* reaction HfCpCl3* + SiCl3* → HfCpCl2* + SiCl4* on Si-terminated HfSi(210) (axes b < c < a): rev-vdW-DF2 Hf-Cl distance in the transition state (breaking bond) 3.40 Å, Cl-Si distance in the transition state (forming bond) 3.03 Å, magnitude of the transition state's imaginary frequency (rigid slab) 53 cm-1, net Bader charge on the adsorbate in the transition state -1.14 e, zero-point correction to the forward barrier -0.01 eV